First-principles data

When the band of the O-H stretch of OH bonded to Si (one mode per cell) at the reacting site after the step O-HfCl3* + NH3 → O-HfCl2(NH2)* + HCl (earlier: HfCl4 binds at O-H and loses Cl as HCl) on (101)-oriented alpha-cristobalite SiO$_{2}$ with 4.9 Q3 Si-OH surface sites per nm² (supercell cross-section 1.6 nm²) is calculated with DFT-PBEsol (remark: the product may have lower forms), the average length of the stretching bonds is 0.976 angstrom.